Formula; System; Functional; Remark; Result
gallium zinc oxide (amorphous, 2 Ga per 1 Zn); "Ga atom (neighbours O at 1.85, 1.86 and 1.91 Å; H at 1.54 Å; nearest metal Zn at 3.04 Å; 1.54 Å from the defect) at interstitial H (charge -1; as H on metal; nearest metals Ga at 1.5 Å, Zn at 2.2 Å, Ga at 2.7 Å, Ga at 3.2 Å and Zn at 3.7 Å)"; LAK ΔSCF on r²SCAN geometries; "not checked against measurements; a learned potential made the glass; usually not the lowest form at this charge; without the cell's charged background, about 0.2 eV higher per unit of positive charge"; core-level Ga 2p binding-energy shift (relative to its element's mean in the defect-free film) 0.27 eV
ZB gallium arsenide; Pt_i defect, charge 0, atom: Ga with 4 As at 2.41 to 2.64 Å and 1 Pt at 2.46 Å, 2.5 Å from the defect; PBEsol ΔSCF on r²SCAN geometries; "such values missed their lab check, which had only other elements; one k-point can split like atoms by about 0.3 eV"; core-level Ga 2p binding-energy shift (relative to the perfect crystal) -0.13 eV
non-crystalline In–Ga–Zn oxide with [In]:[Ga]:[Zn] = 2:3:1; "Ga atom (neighbours O at 1.83, 1.85 and 1.96 Å; H at 1.59 Å; nearest metal Ga at 2.86 Å; 1.59 Å from the defect) at an O vacancy holding two H (charge +2; as one H on metal and a hydroxyl; the missing O was bonded to 1 In and 2 Ga; nearest metals Ga at 1.8 Å, In at 2.2 Å, Ga at 2.5 Å, Ga at 3.4 Å and Ga at 3.8 Å)"; LAK ΔSCF on r²SCAN geometries; "not checked against measurements; a learned potential made the glass; without the cell's charged background, about 0.2 eV higher per unit of positive charge"; core-level Ga 2p binding-energy shift (relative to its element's mean in the defect-free film) 0.52 eV
non-crystalline In–Ga–Zn oxide with [In]:[Ga]:[Zn] = 1:3:2; "Ga atom (neighbours O at 1.86, 1.87 and 1.89 Å; H at 1.60 Å; nearest metal Zn at 2.92 Å; 1.6 Å from the defect) at an O vacancy holding one H (charge -1; as H on metal; the missing O was bonded to 2 Ga and 2 Zn; nearest metals Ga at 1.8 Å, Zn at 2.2 Å, Ga at 2.4 Å, Zn at 3.3 Å and Ga at 3.6 Å)"; HSE06 ΔSCF on r²SCAN geometries; "not checked against measurements; a learned potential made the glass; metals trap two of the electrons, and in HSE06 such forms are almost never as stable as charge +1; without the cell's charged background, about 0.2 eV higher per unit of positive charge"; core-level Ga 2p binding-energy shift (relative to its element's mean in the defect-free film) 0.19 eV
amorphous In-Ga-Zn oxide (In:Ga:Zn = 1:2:1); "Ga atom (neighbours O at 1.86, 1.89, 1.98 and 2.07 Å; H at 1.65 Å; nearest metal Zn at 3.01 Å; 1.65 Å from the defect) at an O vacancy with one H 3.3 Å away (charge -1; as H on metal; the missing O was bonded to 2 Ga and 1 Zn; the metals nearest to the vacant site are In at 1.5 Å, Ga at 1.8 Å, Zn at 2.1 Å, In at 3.2 Å and Ga at 3.3 Å)"; r²SCAN ΔSCF; "not checked against measurements; a learned potential made the glass; metals trap two of the electrons, and in HSE06 such forms are almost never as stable as charge +1; without the cell's charged background, about 0.2 eV higher per unit of positive charge"; core-level Ga 2p binding-energy shift (relative to its element's mean in the defect-free film) -0.20 eV
model 2 of an amorphous SiO2 film on amorphous InGaZnO4; "Ga atom (bonded to 3 O at 1.82 to 1.89 Å and 1 N at 1.91 Å; bonded to the added N; 4.1 Å into the amorphous InGaZnO4 from the interface) at an O vacancy with added N (charge -1; 2.2 Å into the amorphous InGaZnO4 from the interface) in a stack"; r²SCAN ΔSCF on HSE06 geometries; "atoms' shifts narrowly missed their lab check; one small model of the interface; includes a wider rearrangement of the stack"; core-level Ga 2p binding-energy shift (relative to the mean line inside the amorphous InGaZnO4 without the defect) -0.52 eV
low-density a-InGaZnO4 model with ρ = 4.75 g·cm⁻³; "Ga atom (neighbours O at 1.83, 1.83 and 1.85 Å; H at 1.62 Å; nearest metal Ga at 2.97 Å; 1.62 Å from the defect) at an O vacancy holding two H (charge 0; as two H on metals; the missing O was bonded to 1 In and 3 Zn; nearest metals Zn at 1.8 Å, In at 1.9 Å, Zn at 2.0 Å, Zn at 3.2 Å and Zn at 3.2 Å)"; r²SCAN ΔSCF; "not checked against measurements; a learned potential made the glass; includes a lasting rearrangement of the glass"; core-level Ga 2p binding-energy shift (relative to its element's mean in the defect-free film) 0.07 eV
non-crystalline In–Ga–Zn oxide with [In]:[Ga]:[Zn] = 1:4:1; "Ga atom (with a share of the trapped electrons; neighbours O at 1.92, 1.93, 2.11 and 2.11 Å; nearest metal Ga at 2.48 Å; 2.54 Å from the defect) at an O vacancy holding one H (charge -1; as H on metal; the missing O was bonded to 1 In and 3 Ga; nearest metals Ga at 1.8 Å, Ga at 2.0 Å, In at 2.5 Å, Ga at 2.5 Å and Ga at 3.1 Å)"; r²SCAN ΔSCF; "not checked against measurements; a learned potential made the glass; metals trap two of the electrons, and in HSE06 such forms are almost never as stable as charge +1; without the cell's charged background, about 0.2 eV higher per unit of positive charge"; core-level Ga 2p binding-energy shift (relative to its element's mean in the defect-free film) -0.67 eV
gallium zinc oxide (amorphous, 5 Ga per 1 Zn); "Ga atom (neighbours O at 1.78, 1.83, 1.87 and 1.91 Å; nearest metal Ga at 3.12 Å; 2.39 Å from the defect) at interstitial H (charge +1; as a hydroxyl; nearest metals Ga at 2.4 Å, Ga at 2.5 Å, Ga at 2.5 Å, Zn at 3.0 Å and Ga at 3.1 Å)"; r²SCAN ΔSCF; "not checked against measurements; a learned potential made the glass; without the cell's charged background, about 0.2 eV higher per unit of positive charge"; core-level Ga 2p binding-energy shift (relative to its element's mean in the defect-free film) 0.33 eV
a-HfO2 on a-InGaZnO4; "Ga atom (bonded to 4 O at 1.79 to 1.92 Å; 2.7 Å from the defect's centre; 6.8 Å into the amorphous InGaZnO4 from the interface) at an O vacancy (charge +2; 6.3 Å into the amorphous InGaZnO4 from the interface) in a stack"; HSE06 ΔSCF; "atoms' shifts narrowly missed their lab check; one small model of the interface; includes a wider rearrangement of the stack; atoms move off their sites"; core-level Ga 2p binding-energy shift (relative to the mean line inside the amorphous InGaZnO4 without the defect) 0.25 eV
indium gallium oxide (amorphous, 1 In per 2 Ga); "Ga atom (neighbours O at 1.80, 1.92 and 1.93 Å; H at 1.53 Å; nearest metal Ga at 2.89 Å; 1.53 Å from the defect) at an O vacancy holding two H (charge +2; as one H on metal and a hydroxyl; the missing O was bonded to 2 In and 1 Ga; nearest metals Ga at 1.9 Å, In at 2.3 Å, In at 2.4 Å, In at 3.4 Å and Ga at 3.5 Å)"; r²SCAN ΔSCF; "not checked against measurements; a learned potential made the glass; includes a lasting rearrangement of the glass; without the cell's charged background, about 0.2 eV higher per unit of positive charge"; core-level Ga 2p binding-energy shift (relative to its element's mean in the defect-free film) -0.03 eV
indium gallium oxide (amorphous, 1 In per 5 Ga); "Ga atom (neighbours O at 1.83, 1.83 and 1.88 Å; H at 1.52 Å; nearest metal Ga at 2.78 Å; 1.52 Å from the defect) at interstitial H (charge -1; as H on metal; nearest metals Ga at 1.5 Å, In at 2.3 Å, Ga at 2.3 Å, Ga at 3.5 Å and Ga at 3.5 Å)"; LAK ΔSCF on r²SCAN geometries; "not checked against measurements; a learned potential made the glass; usually not the lowest form at this charge; includes a lasting rearrangement of the glass; without the cell's charged background, about 0.2 eV higher per unit of positive charge"; core-level Ga 2p binding-energy shift (relative to its element's mean in the defect-free film) 0.04 eV